First-principles data

With HSE06, we obtain for Nb₂VS₆ in No. 12 a calculated band gap of 0.07 eV.